At the DFT-HSE06 level, an Ag–Mg defect pair (Ag_Zn–Mg_Zn) in zincite (ZnO) (charge +1, spin 1, about C1 symmetry, nucleus: Zn with 4 O at 1.95 to 2.01 Å, 3.41 Å from the atom with the most spin) shows a ⁶⁷Zn quadrupolar coupling constant C_Q of 11.5 MHz, an asymmetry parameter η of 0.28, an integrated spin magnetization in the atom's Voronoi volume of 0.004 electrons, a local s-channel spin population (PAW-sphere projection) of -0.003 electrons, a p-projected spin magnetization within the atom's PAW sphere of -0.002 electrons and a d contribution to the site's PAW-sphere spin magnetisation of 0.010 electrons.